Simulation summary

crystal & symmetry & system & method & remark & surface energy σ [J m-2] & experiment \\
\hline
ordered Ta0.5Nb0.5C & P4/mmm, tetragonal & (110) slab, 6.7 Å film & PBE & doubtful: it includes the strain energy of another functional's geometry & 1.47 & - \\
Ge3C & P3m1, trigonal & (11-20) slab, 9.1 Å film & PBE & - & 0.27 & - \\
AgLiCl2 & R-3m, rhombohedral & (10-10) slab, 8.6 Å film & revTPSS & doubtful: it includes the strain energy of another functional's geometry & 0.22 & - \\
rock-salt zirconium monocarbide & Fm-3m, cubic & (001) slab, 9.4 Å film & PBE & - & 1.63 & ZrC (Fm-3m): mean surface energy 0.9 J/m² \\